Computed values

* FeZrP in Pnma, #62: DFT (r2SCAN) maximum local moment m$_{max}$ 2.31 Bohr magnetons, magnetisation μ$_{0M}$ 0.00 T, spin polarization ratio at the Fermi energy (absolute value) 0.0 %, FM stabilisation energy against the most favourable competing order -73 meV per magnetic atom
* EuPbCl$_4$ in P4/mmm, #123: r2SCAN+rVV10 (remark: the magnetic order is undecided) maximum local moment m$_{max}$ 6.89 Bohr magnetons, magnetisation μ$_{0M}$ 0.49 T, spin polarization ratio at the Fermi energy (absolute value) 80 %, FM stabilisation energy against the most favourable competing order 0.0 meV per magnetic atom
* Lu2S in R-3m: DFT (r2SCAN) (remark: the magnetic order is undecided) maximum local moment m$_{max}$ 0.02 Bohr magnetons, magnetisation μ$_{0M}$ 0.03 T, spin polarization ratio at the Fermi energy (absolute value) 42 %, FM stabilisation energy against the most favourable competing order 1.1 meV per magnetic atom
* W$_2$KO$_6$ in Fd$\bar{3}$m, #227: DFT (r2SCAN) maximum local moment m$_{max}$ 0.23 Bohr magnetons, magnetisation μ$_{0M}$ 0.09 T, spin polarization ratio at the Fermi energy (absolute value) 100 %, FM stabilisation energy against the most favourable competing order 26 meV per magnetic atom